compound & symmetry & case & method & result \\
\hline
MgO & Fm$\bar{3}$m & $\mathrm{Re_{Mg}}$, S = 1 center, net charge +3, near-D4h geometry & r²SCAN on HSE06 geometries & total spin population on the Mg atoms 0.03 electrons; total spin population on the O atoms 0.55 electrons; total spin population on the Re atoms 1.43 electrons \\
SiC & P63mc & interstitial Ni at the threading edge (a-type) dislocation, 4H polytype, Burgers vector 1/3⟨11-20⟩, line along [0001], glide plane (1-100), lowest core structure found, one defect per 10.1 Å of line & r2SCAN & Ni nearest-neighbour distance at the dislocation core (q = 0) 2.04 angstrom; Loewdin partial charge of the nickel atom at the dislocation core, for overall defect charge 0 0.69 e; distance of the lowest-energy site from the dislocation core centre, charge state 0 0.4 angstrom; excess Voronoi volume of its most stable site in the clean dislocation core, for charge state 0 21.1 % \\